Task: estimate the mBEEF result for tetragonal B2CSe [I-42d] (on the lattice of B2CS).
Answer: theoretical band gap 1.11 eV

Q: What does MS0 give for hexagonal MnP2 [P6/mmm] (remark: not the ground state)?
A: The theoretical band gap is 0.00 eV.

Task: estimate the TM result for orthorhombic Zr2Co2Ni [Immm] (+1.6% biaxial strain in the (001) plane).
Answer: theoretical band gap 0.00 eV

Q: What does hybrid DFT (HSE06) give for Sc6SnTe4S [C2/m]?
A: The theoretical band gap is 0.00 eV.